Simulation summary

Compound, Symmetry, Functional, Remark, Heat of formation [eV per atom]
ReCo2Ge, Fm-3m, SevenNet-l3i5 (machine-learned potential), -, 0.12
CoPtSi₄, P4/mmm, LDA, -, -0.56
CoAgCu₂, P2/m, optB86b-vdW, -, 0.27
CSe₂, Pbcn, MS0, doubtful: it includes the strain energy of another functional's geometry, 0.78